PET-MAD-S 1.6 (machine-learned potential) run on PdAgSn4 (P4/mmm) (remark: without LO-TO splitting) finished: ω_max(Γ) = 145 cm⁻¹
HSE12s+SOC run on WTiO4 (Pmc21) finished: theoretical band-gap energy = 0.00 eV
SOGGA run on Cd3HgZnS5 (R3m) finished: effective mass of electrons = 0.08 m₀
DFT-PBEsol run on AlAuS₂ (R3̄m, rhombohedral) finished: mean atomic volume = 19.1 Å³ per atom
HISS run on Ga₂AuPt (P3̄m1, trigonal), neutral H interstitial, supercell of 36 atoms finished: DOS within ~0.4 eV of EF = 0.281 states/eV per atom
DFT (LDA) run on IrSr₃LiO₆ (R3̄c, rhombohedral) finished: DOS within ~0.4 eV of EF = 0.446 states/eV per atom, spin polarization P close to the Fermi level = -32.22 %, highest spin magnetic moment among all atomic sites = 0.994 μB
DFT-PBEsol run on Ag4Cu3 (C2/m) finished: E_f = 0.07 eV per atom
DFT-r2SCAN run on PbCu₆Pt₂Sr₄As₇ (Cm, monoclinic), far configuration finished: DOS within ~0.4 eV of EF = 0.356 states/eV per atom
DFT-r2SCAN run on MgTi3C (Pm-3m), neutral C vacancy, 40-atom cell, from the pure elements finished: E_form = 3.22 eV
DFT-HSE06 run on La₄CaSe₅ (I4/m, tetragonal), Cl replacing Se (next to 1 Ca and 5 La), substituted fraction x = 1/15 finished: DOS within ~0.4 eV of EF = 0.414 states/eV per atom
PBEsol+D3(BJ) run on Cu3AlGa2Te6 (P31m) finished: DOS within ~0.4 eV of EF = 0.233 states/eV per atom, mixing energy relative to CuGaTe₂ and CuAlTe₂ in the P3m1 structure = -0.540 meV per atom
DFT-HSE06 run on L21 AlNi₂Ta, (110) face, 10.5 Å slab finished: work function Φ = 4.45 eV
DFT-PBEsol run on germania (Pnma, orthorhombic), (001) face, 12.2 Å slab finished: E_vac − E_CBM = 6.71 eV
DFT-r2SCAN run on Cu₂LaSrAs₂ (P3̄m1, trigonal), (112̄0) face, 6.2 Å slab finished: work function Φ = 3.11 eV
rVV10 run on InMoO₄ (Cmmm, orthorhombic) finished: total magnetic moment per atom = 0.17 μB per atom
MACE-MPA-0 (machine-learned potential) run on Ti4Pt3NiGe4 (R3m), neutral Ti vacancy (site 3 of 4), 36-atom cell, from the pure elements finished: E_form = 2.96 eV
WC run on Zn₂SnCs₂Te₄ (P1̄, triclinic), neutral missing Cs atom, supercell of 27 atoms finished: theoretical largest spacing between adjacent energy levels near the Fermi level = 0.523 eV, theoretical highest occupied to lowest unoccupied eigenvalue gap = 0.000 eV
MACE-MPA-0 (machine-learned potential) run on ordered Sn₁.₂₅Ge₀.₂₅Si₁.₅C (Fmm2, orthorhombic) (remark: doubtful: it relaxed to a cell whose proportions differ from the given one's by over 8%) finished: longitudinal wave velocity of the polycrystalline aggregate = 5.050 km s⁻¹, transverse sound velocity vt of the polycrystalline aggregate = 2.340 km s⁻¹, Debye temperature derived from elastic moduli = 295.4 K
DFT-HSE06 run on Ag₅IrSc₆ (Cmmm, orthorhombic), (010) face, 7.1 Å slab finished: DOS within ~0.2 eV of EF = 0.631 states/eV per atom
DFT-HSE06 run on ordered CdSe₀.₅Te₀.₅ (P4/nmm, tetragonal), (100) face, 8.3 Å slab finished: theoretical direct band gap = 1.719 eV
DFT (LDA) run on Zr4AuGe (P4/mcc) finished: DOS within ~0.4 eV of EF = 1.019 states/eV per atom
DFT (LDA) run on ZnAg₂AsS₄ (I4̄, tetragonal), Si replacing As, substituted fraction x = 1/4 (remark: doubtful: it includes the strain energy of another functional's geometry) finished: substitution energy = -2.31 eV
r²SCAN+D3(BJ) run on copper zinc silicon sulfide (Pmn2₁, orthorhombic), Ga replacing Zn, substituted fraction x = 1/4 finished: cell spin magnetic moment = 1 μB, highest spin magnetic moment among all atomic sites = 0.240 μB
DFT-PBEsol run on Ga₃Ni₄Ge (R3, rhombohedral), neutral Ge on the Ni site (next to 6 Ga, 1 Ge and 6 Ni), 32-atom simulation cell, with respect to the elemental phases finished: E_form = 2.79 eV